First-principles data

W4SSe7 (space group P3m1), biaxially strained by -2% in the (0001) plane; PBE+D3(BJ); unit cell dimension a: 3.195 Å; c lattice constant: 25.59 Å; crystallographic density D_x: 9.694 g/cc; average nearest-neighbor distance: 2.502 Å; d_min(S–first shell): 2.409 Å; distance from sulfur to the furthest atom in its first coordination sphere: 2.409 Å
ZrPtS4 (space group P2/m), biaxially strained by -1% in the (100) plane; PBE+D3(BJ); unit cell dimension a: 5.654 Å; b lattice parameter: 3.573 Å; c lattice constant: 5.771 Å; crystallographic density D_x: 5.913 g/cc; average nearest-neighbor distance: 2.447 Å; d_min(S–first shell): 2.418 Å
Ta4Mo2RuCo (space group R-3m), biaxially strained by -2% in the (0001) plane; PBEsol; unit cell dimension a: 4.358 Å; c lattice constant: 22.20 Å; crystallographic density D_x: 14.67 g/cc; average nearest-neighbor distance: 2.678 Å; d_min(Co–first shell): 2.673 Å; distance from cobalt to the furthest atom in its first coordination sphere: 2.751 Å
NiCuAl2 (space group P2/m), -1% biaxial strain in the (001) plane; PBEsol; unit cell dimension a: 4.246 Å; b lattice parameter: 2.683 Å; c lattice constant: 4.708 Å; crystallographic density D_x: 5.856 g/cc; average nearest-neighbor distance: 2.511 Å; d_min(Cu–first shell): 2.511 Å
WVS4 (space group P-6m2), -1% [1-100] uniaxial strain; PBE+D3(BJ); unit cell dimension a: 3.125 Å; c lattice constant: 11.86 Å; crystallographic density D_x: 5.975 g/cc; average nearest-neighbor distance: 2.365 Å; d_min(S–first shell): 2.334 Å; distance from sulfur to the furthest atom in its first coordination sphere: 2.405 Å
KLaZr2O6 (space group I-42m), biaxially strained by +0.8% in the (001) plane; PBE; unit cell dimension a: 5.826 Å; c lattice constant: 8.414 Å; crystallographic density D_x: 5.308 g/cc; average nearest-neighbor distance: 2.218 Å; d_min(Zr–first shell): 2.103 Å; distance from zirconium to the furthest atom in its first coordination sphere: 2.127 Å
Cu2NiAg (space group F-43m), under an applied pressure of 10 GPa; PBE; unit cell dimension a: 5.830 Å; crystallographic density D_x: 9.842 g/cc; average nearest-neighbor distance: 2.525 Å; average distance from the Ag site to its 8 nearest neighbors: 2.525 Å
TaVO5 (space group P21/m), at 20 GPa; r²SCAN; unit cell dimension a: 3.785 Å; b lattice parameter: 3.613 Å; c lattice constant: 12.07 Å; crystallographic density D_x: 6.277 g/cc; average nearest-neighbor distance: 1.775 Å; d_min(V–first shell): 1.597 Å